Calculated properties

formula	symmetry	theory	atomic volume [Å³/atom]
trigonal ZrTi2N3	P-3m1	DFT (PBEsol)	10.1